La₂GaSbO₇ [Imma], evaluated at temperature T = 300 K
functional: DFT-r2SCAN
frequency below which heat is carried (50%): 67 cm-1
frequency below which heat is carried (90%): 237 cm-1